Computed values

Compound; Space group; Theory; Heat of formation [eV/atom]
CuHg2GaTe4; I-4; GAM; -0.14
K5AuSb2; R-3m; MACE-MPA-0+D3(BJ) (machine-learned potential); -0.49
BaVBiO6; P312; r2SCAN+D3(BJ)-ATM; -2.09
Zn3ZrTi2N6; P31m; PET-OMat-S+D3(BJ) (machine-learned potential); -0.96